Computed values

[DFT-PBEsol] VNi2Ga (space group Fm-3m): E_f = -0.3 eV per atom
[DFT-HSE06] Cs2Sb2SSe3 (space group P1): E_f = -0.8 eV per atom
[MS2] YPt2Ga3 (space group P6/mmm) (remark: doubtful: it includes the strain energy of another functional's geometry): E_f = -0.9 eV per atom
[r²SCAN+rVV10] ZrMoS4 (space group R3m) (remark: doubtful: it includes the strain energy of another functional's geometry): E_f = -1.3 eV per atom
[DFT-r2SCAN] CGe2Si (space group P3m1): E_f = 0.4 eV per atom
[RPA@r²SCAN] AuCaO2 (space group C2/m) (remark: doubtful: it includes the strain energy of another functional's geometry): E_f = -1.7 eV per atom
[DFT-PBEsol] AlRu4Sn3 (space group Im-3m): E_f = -0.2 eV per atom
[DFT-PBEsol] Ag3In (space group Pmmm): E_f = 0.0 eV per atom
[DFT-HSE06] Mo5W (space group P4/mmm): E_f = 0.0 eV per atom
[OFR2] CGa2Mn2Y (space group P4/mmm) (remark: doubtful: it includes the strain energy of another functional's geometry): E_f = -0.4 eV per atom
[WC] CdF6Li2 (space group Fm-3m): E_f = -1.6 eV per atom
[DFT-r2SCAN] AuCa2NSr (space group P4/mmm): E_f = -0.8 eV per atom
[DFT-r2SCAN] ordered AlP0.2As0.6Sb0.2 (space group Imm2): E_f = -0.6 eV per atom
[DFT (LDA)] CaGa2S2Te2 (space group C2): E_f = -0.9 eV per atom
[DFT-PBEsol] Ca6K2La3Sr (space group I4mm): E_f = 0.1 eV per atom
[DFT-HSE06] AuIn3Ni2 (space group Cmmm) (remark: doubtful: it includes the strain energy of another functional's geometry): E_f = -0.2 eV per atom
[DFT-PBEsol] Au4PdY (space group F-43m): E_f = -0.5 eV per atom
[PET-MAD-S 1.6 (machine-learned potential)] WC-type TeZr: E_f = -1.1 eV per atom
[MACE-MPA-0 (machine-learned potential)] Ti4Ga3Hg (space group I4/mmm): E_f = -0.3 eV per atom
[DFT-r2SCAN] BaSrH3Br (space group C2/m): E_f = -1.2 eV per atom
[N12] As3Y2Zr (space group I4/mmm): E_f = -1.3 eV per atom
[DFT-PBEsol] Na2HfSeO6 (space group R-3): E_f = -1.9 eV per atom
[r²SCAN+D3(BJ)] SSb2SeTe (space group P2/m): E_f = -0.3 eV per atom
[RPA@r²SCAN] CdBePH (space group P3m1): E_f = 0.0 eV per atom
[DFT-r2SCAN] Ba2SrH3O3Br3 (space group R3): E_f = -2.2 eV per atom
[r²SCAN+rVV10] ordered Al0.25In0.75P0.75As0.25 (space group Pm) (remark: doubtful: it includes the strain energy of another functional's geometry): E_f = -0.4 eV per atom
[DFT-PBEsol] PSc2Se (space group P4/mmm): E_f = -1.7 eV per atom
[DFT-r2SCAN] KGaH2 (space group Cmcm): E_f = -0.3 eV per atom
[DFT-HSE06] AuIn2Sn (space group Pm) (remark: doubtful: it relaxed to a cell whose proportions differ from the given one's by over 8%): E_f = -0.1 eV per atom
[DFT-r2SCAN] ZrTaNiSi3 (space group Amm2): E_f = -0.5 eV per atom
[PET-OMat-S (machine-learned potential)] C5MoSi3Ti (space group P3m1): E_f = 0.0 eV per atom
[LAK] Sc2Se2Te (space group Immm): E_f = -1.6 eV per atom